Computed values

Compound & Space group & Method & Remark & Result \\
\hline
Ag3MnCl7 & Cm & r²SCAN+U+rVV10 & - & theoretical density 3.90 g/cm3 \\
cubic plutonium monotelluride & Fm$\bar{3}$m, cubic & r²SCAN+rVV10 & - & 6d-projected electron count per Pu site in the occupied bands 2.2; 5f-projected electron count per Pu site in the occupied bands 5.6; occupied Pu 5f band centre relative to E$_F$ -0.85 eV; 5s-projected electron count per Te site in the occupied bands 1.5; occupied Te 5s band centre relative to E$_F$ -12.04 eV; 5p-projected electron count per Te site in the occupied bands 4.1 \\
rhombohedral Ir$_3$La$_2$Ni & R$\bar{3}$m, rhombohedral & r²SCAN & metallic, and in good metals electrons carry most of the heat & Pugh's ductility index (B/G) 3.00; compressional wave velocity 4.18 km/s; transverse sound velocity 2.01 km/s; average sound velocity 2.26 km/s; Debye temperature θ$_D$ 255 K; κ$_{min}$ 0.66 W/mK \\
cubic Cs$_4$F$_{12}$Pb$_3$Tl & Im$\bar{3}$m, cubic & r²SCAN & - & nearest-neighbour bond length d(Pb–F) 2.39 Å; nearest-neighbour bond length d(Tl–F) 2.42 Å; nearest-neighbour bond length d(Cs–F) 3.40 Å \\
monoclinic Cs$_4$P$_2$Se$_9$ & C2/c, monoclinic & r²SCAN+rVV10 & - & E$_f$ -0.84 eV/atom \\
hexagonal HfNiP & P6$_3$/mmc, hexagonal & r²SCAN & - & E$_f$ -1.15 eV/atom \\
trigonal CdCsI$_6$U & P312, trigonal & HSE06 & - & calculated E$_g$^dir 2.12 eV \\
SrPuCl4 & C2/c & HSE06 & - & calculated E$_g$^dir 1.48 eV \\
cubic AuHfPdSc & F$\bar{4}$3m, cubic & r²SCAN & - & 5d-projected electron count per Au site in the occupied bands 9.5; occupied Au 5d band centre relative to E$_F$ -5.65 eV \\
CrTiSbO6 & P42nm & r²SCAN+U & - & elastic tensor component C$_{11}$ 286 GPa; elastic tensor component C$_{12}$ 191 GPa; elastic tensor component C$_{13}$ 155 GPa; elastic tensor component C$_{33}$ 467 GPa; elastic tensor component C$_{44}$ 120 GPa; elastic tensor component C$_{66}$ 228 GPa \\
trigonal Cl$_8$Co$_2$Cs$_3$K & P$\bar{3}$m1, trigonal & r²SCAN+U+rVV10 & - & m$_h$ (∥ ab) 35 mₑ \\
monoclinic As$_2$LiRbSi & C2/m, monoclinic & r²SCAN+rVV10 & - & m*$_h$,b 0.27 mₑ; hole effective mass along a 1.1 mₑ \\
C32H28N6NiO4 & P-1 & r²SCAN+rVV10 & - & EFG tensor eigenvalue V$_{zz}$ for Ni -9.78 ×10²¹ V/m²; quadrupole asymmetry parameter for nickel 0.32; magnitude of the Ni quadrupole coupling constant 38.3 MHz; frequency of the uppermost Ni NQR line 19.5 MHz \\
orthorhombic In$_3$Nb$_{12}$Ta & Pmmm, orthorhombic & r²SCAN & - & EFG tensor eigenvalue V$_{zz}$ for Ta -1.34 ×10²¹ V/m²; quadrupole asymmetry parameter for tantalum 0.25; magnitude of the Ta quadrupole coupling constant 103 MHz; frequency of the uppermost Ta NQR line 21.9 MHz \\
La4InGe2 & I-42d & r²SCAN & - & elastic tensor component C$_{11}$ 80.6 GPa; elastic tensor component C$_{12}$ 28.0 GPa; elastic tensor component C$_{13}$ 28.3 GPa; elastic tensor component C$_{33}$ 97.5 GPa; elastic tensor component C$_{44}$ 19.8 GPa; elastic tensor component C$_{66}$ 4.9 GPa \\
trigonal C$_2$HfZr$_3$ & P$\bar{3}$m1, trigonal & r²SCAN & - & elastic tensor component C$_{11}$ 290 GPa; elastic tensor component C$_{12}$ 51.5 GPa; elastic tensor component C$_{13}$ 52.4 GPa; elastic tensor component C$_{33}$ 231 GPa; elastic tensor component C$_{44}$ 19.0 GPa; elastic tensor component C$_{14}$ 16.2 GPa \\
rhombohedral MnTe$_6$Ti$_3$ & R$\bar{3}$, rhombohedral & r²SCAN & - & plasma frequency 1.84 eV; rms electron group velocity at E$_F$ 2.67 ×10⁵ m/s; resistivity–mean free path product (ρλ) 43.3 ×10⁻¹⁶ Ω m²; lowest Drude plasma frequency 0.66 eV; largest intraband plasma frequency 2.20 eV; resistivity scaling figure of merit ρλ for the best axis 30.6 ×10⁻¹⁶ Ω m² \\
La(BH4)3 & Fm-3c & r²SCAN & - & 1s-projected electron count per H site in the occupied bands 0.9; mean energy of the filled hydrogen 1s states measured from the valence band edge -1.93 eV \\
trigonal AsF$_6$PbTl & P3, trigonal & r²SCAN+rVV10 & - & electron eff. mass (ab plane) 15 mₑ; electron m* (∥ c) 0.30 mₑ \\
tetragonal La$_2$Pd$_3$SnZn$_4$ & P$\bar{4}$m2, tetragonal & r²SCAN & - & ε″ (interband, 3 eV) 9.4; ε″ (interband, 5 eV) 5.8 \\
monoclinic C$_{10}$H$_{12}$BrNO$_3$ & P2$_1$, monoclinic & r²SCAN+rVV10 & - & nearest-neighbour bond length d(H–O) 0.98 Å; nearest-neighbour bond length d(C–H) 1.08 Å; nearest-neighbour bond length d(C–N) 1.32 Å; d$_{NN}$(C–C) 1.38 Å; nearest-neighbour bond length d(C–O) 1.41 Å; nearest-neighbour bond length d(C–Br) 1.91 Å \\
tetragonal Se$_4$Sr$_5$Te & I4/m, tetragonal & r²SCAN+rVV10 & - & Pugh's ductility index (B/G) 1.53; compressional wave velocity 4.23 km/s; transverse sound velocity 2.50 km/s; average sound velocity 2.77 km/s; Debye temperature θ$_D$ 261 K; κ$_{min}$ 0.51 W/mK \\
orthorhombic Au$_2$CaY$_3$ & Pmc2$_1$, orthorhombic & r²SCAN & - & plasma frequency 2.13 eV; rms electron group velocity at E$_F$ 2.32 ×10⁵ m/s; resistivity–mean free path product (ρλ) 27.1 ×10⁻¹⁶ Ω m²; lowest Drude plasma frequency 1.29 eV; largest intraband plasma frequency 3.04 eV; resistivity scaling figure of merit ρλ for the best axis 13.9 ×10⁻¹⁶ Ω m² \\
LiSrLuS3 & C2/m & r²SCAN + spin-orbit coupling & - & r²SCAN energy gap with spin-orbit interaction 2.09 eV \\
monoclinic Bi$_2$CaO$_6$Ru & C2, monoclinic & r²SCAN & - & m*$_h$,b 3.3 mₑ; hole effective mass along a 10 mₑ \\
tetragonal CoPt$_2$W & I4/mmm, tetragonal & r²SCAN & - & E$_f$ -0.16 eV/atom \\
monoclinic CoGeOS & P2$_1$/m, monoclinic & r²SCAN+rVV10 & - & net magnetization 0.00 μB per atom \\
monoclinic Ga$_2$Mg$_3$Ni$_4$ & C2/m, monoclinic & r²SCAN & - & average net Bader charge per Mg atom 1.56 e; average net Bader charge per Ni atom -1.03 e; average net Bader charge per Ga atom -0.28 e \\
orthorhombic Au$_5$Cu$_2$Si & Cmcm, orthorhombic & r²SCAN & - & interband ε$_2$ averaged over 800–2500 nm 55 \\
BaSrAmHfO6 & P-1 & r²SCAN & - & nearest-neighbour bond length d(Hf–O) 2.07 Å; nearest-neighbour bond length d(Am–O) 2.17 Å; nearest-neighbour bond length d(Sr–O) 2.55 Å; nearest-neighbour bond length d(Ba–O) 2.69 Å \\
Ta3Ru5 & Cmmm & r²SCAN & - & interband ε$_2$ averaged over 800–2500 nm 37 \\
monoclinic Co$_2$Ni$_8$Pt & C2/m, monoclinic & r²SCAN & - & shear modulus 101 GPa; Young modulus 263 GPa; Poisson's ratio ν 0.30; theoretical density 10.7 g/cm3; bulk modulus B 224 GPa; universal anisotropic index 1.1 \\